Within optB88-vdW, Al3As2In4P5 (No. 160) (P = 6 GPa) (remark: doubtful: the result may owe much to the strain of another method's geometry) is found to have a calculated direct gap Eg,dir of 1.486 eV.

Within r²SCAN, Au2Mn (No. 12) (constrained to the MnPd2 lattice) is found to have a mean distance to the closest neighbouring atom of 2.693 Å and a ⟨dNN⟩ (Au site, 12-fold coordination) of 2.770 Å.

Within vdW-DF, AlAs3In3N (No. 156) (ε_biax = +2.4% in the (0001) plane, all other strains zero) is found to have a calculated band gap of 0.00 eV.

Al4CoCuNi2 (No. 99) was studied in r²SCAN, where its elastic stiffness c13 equals 130.9 GPa, its elastic stiffness c33 equals 225.1 GPa, its elastic stiffness c44 equals 131.7 GPa, its highest spin magnetic moment among all atomic sites equals 0.778 μ_B, its Poisson's ratio νH in the Hill approximation equals 0.273 and its longitudinal sound velocity vl (polycrystalline) equals 6.842 km s⁻¹.

Within r²SCAN, ZrGa2F8 (C2/m) is found to have a formation enthalpy of -3.18 eV atom⁻¹.

CoFe2Ni3Pt2 (No. 47) was studied in r²SCAN, where its lattice parameter along the a axis equals 3.644 Å, its b lattice parameter equals 3.696 Å, its c equals 7.300 Å, its mass density equals 12.45 g/cm³, its mean distance to the closest neighbouring atom equals 2.575 Å and its shortest bond length from Co to its first coordination sphere equals 2.572 Å.

Rh12V3Zr (No. 229) was studied in r²SCAN, where its formation enthalpy equals -0.49 eV atom⁻¹.

Within evGW0@PBEsol, H8N2S2Si4 (No. 15) is found to have a calculated direct gap Eg,dir of 5.490 eV.

Within r2SCAN+rVV10, Cu2PtNiAl4 (Fmm2) is found to have a formation enthalpy of -0.56 eV atom⁻¹.

Within rev-vdW-DF2, PbSrPBr (R3m) is found to have a volume of 30.9 Å³/atom.

KNp2S6 (No. 71) was studied in SevenNet-l3i5 (machine-learned potential), where its formation enthalpy equals -1.16 eV atom⁻¹.

MgHgMn2Te4 (R3m) was studied in r²SCAN (remark: not the ground state), where its elastic stiffness c44 equals 11.44 GPa, its highest spin magnetic moment among all atomic sites equals 4.617 μ_B, its Poisson's ratio νH in the Hill approximation equals 0.354, its longitudinal sound velocity vl (polycrystalline) equals 3.322 km s⁻¹, its transverse elastic wave velocity in the polycrystal equals 1.581 km s⁻¹ and its Debye temperature from elastic wave velocities equals 164.3 K.

Within MS1, ordered Hf2Sc0.5Ga0.5N (No. 187) is found to have a density of states within about 0.2 eV of the Fermi energy of 0.446 states/eV per atom.

BaBi2Zn2 (No. 139) (+1.5% strain along [110], no Poisson relaxation) was studied in WC, where its density of states within about 0.2 eV of the Fermi energy equals 0.285 states/eV per atom.

NbRu5Si4 (No. 123) was studied in PBEsol, where its bulk modulus B equals 271 GPa.

Within r²SCAN, Cd2PbSe3 (No. 15) is found to have a calculated direct gap Eg,dir of 1.080 eV.

CrNi2Rh (No. 123) was studied in revTPSS, where its density of states within about 0.2 eV of the Fermi energy equals 1.229 states/eV per atom, its mean Fermi speed equals 2.493 10⁵ m/s, its spin polarization ratio near the Fermi energy equals 60.68 % and its highest spin magnetic moment among all atomic sites equals 2.215 μ_B.

Ag2MgO4Si (No. 82) (P = 6 GPa) was studied in TASK, where its calculated direct gap Eg,dir equals 2.294 eV.

Within r2SCANh, CaPbSr (No. 62) (sheared by +3.6% between the [010] and [001] axes) is found to have a calculated direct gap Eg,dir of 0.942 eV.

Within r²SCAN, R-niobium(V) oxide (-2% biaxial strain parallel to (010)) is found to have a hole effective mass (harmonic mean over directions) of 1.889 m0, an elastic strain energy of 11.33 meV per atom and an avg. in-plane stress (+ = tension) of -6.499 GPa.

Within r²SCAN, CoF6Y (No. 148) is found to have a spin polarization ratio near the Fermi energy of -100 % and a highest spin magnetic moment among all atomic sites of 3.255 μ_B.

GaAlNBi (Pmn21) (+2.4% biaxial strain in the (010) plane) was studied in v2-sregTM, where its density of states within about 0.2 eV of the Fermi energy equals 0.311 states/eV per atom.

C4F2O2Tl (No. 2) (under uniaxial strain of +1.5% in the [010] direction) was studied in PBEsol (remark: doubtful), where its hole effective mass (harmonic mean over directions) equals 2.932 m0.

Within HSE06, BeNaAgSiSe4 (I-4) (I-4 order with 100% unlike pairs) is found to have a volume of 23.0 Å³/atom.

Within LDA, CdLiPtV (No. 216) is found to have a bulk modulus B of 155 GPa.

Cl2FLa (No. 160) was studied in vdW-DF-cx, where its formation enthalpy equals -3.18 eV atom⁻¹.

Within mBEEF, LaAu2ZnSn (P4/nmm) (remark: doubtful: it includes the strain energy of another functional's geometry) is found to have a formation enthalpy of -0.75 eV atom⁻¹.

Within r²SCAN, BrCl5Cs2KW (No. 107) is found to have a density of states within about 0.2 eV of the Fermi energy of 1.383 states/eV per atom.

Within optB86b-vdW, IrMnPdTi (No. 131) (remark: doubtful: it includes the strain energy of another functional's geometry) is found to have a formation enthalpy of -0.49 eV atom⁻¹.

MnPt9Ta2 (No. 123) (constrained to the Zr2MnPt9 lattice) was studied in HSE06, where its calculated band gap equals 0.00 eV.

Within PBEsol, CuNi4Pt3 (No. 25) is found to have a bulk modulus B of 237 GPa.

Within r²SCAN, O6SbY3 (No. 148) is found to have a formation enthalpy of -3.19 eV atom⁻¹.